Computed values

Formula & Space group & Theory & Result \\
\hline
NaTlHg$_2$Cl$_8$ & P$\bar{1}$ & r²SCAN+rVV10 & field gradient Vzz (Hg) -43.0 ×10²¹ V/m²; field gradient's asymmetry (Hg) 0.16; quadrupole coupling size (Hg) 402 MHz; highest NQR line (Hg) 202 MHz \\
AuSn$_4$Sb & Cmcm & r2SCAN & field gradient Vzz (Au) -8.30 ×10²¹ V/m²; field gradient's asymmetry (Au) 0.22; quadrupole coupling size (Au) 110 MHz; highest NQR line (Au) 55.4 MHz \\
V$_{12}$Rh$_3$Ir & Pmmm & r2SCAN & field gradient Vzz (Ir) -0.11 ×10²¹ V/m²; field gradient's asymmetry (Ir) 0.59; quadrupole coupling size (Ir) 2.17 MHz; highest NQR line (Ir) 1.14 MHz \\
Li$_4$HgCl$_6$ & Cm & r²SCAN+rVV10 & field gradient Vzz (Hg) -12.5 ×10²¹ V/m²; field gradient's asymmetry (Hg) 0.05; quadrupole coupling size (Hg) 117 MHz; highest NQR line (Hg) 58.7 MHz \\
CuAu$_6$Zn$_8$ & R$\bar{3}$ & r2SCAN & field gradient Vzz (Au) -5.59 ×10²¹ V/m²; field gradient's asymmetry (Au) 0.46 \\
Ca$_2$TaIr$_4$Ge$_3$ & P$\bar{4}$m2 & r2SCAN & field gradient Vzz (Ta) -1.25 ×10²¹ V/m² \\
Cs$_6$Au$_2$H$_3$Cl & C2/m & r²SCAN+rVV10 & field gradient Vzz (Au) 20.3 ×10²¹ V/m²; field gradient's asymmetry (Au) 0.41; quadrupole coupling size (Au) 268 MHz; highest NQR line (Au) 138 MHz \\
TiCo$_3$Ir$_2$Al$_2$ & P$\bar{4}$m2 & r2SCAN & field gradient Vzz (Ir) 4.67 ×10²¹ V/m²; field gradient's asymmetry (Ir) 0.36; quadrupole coupling size (Ir) 92.2 MHz; highest NQR line (Ir) 47.1 MHz \\